Simulation summary

## Al6P5As (C222)
DFT (PBEsol) results
theoretical minimum vertical band gap: 1.398 eV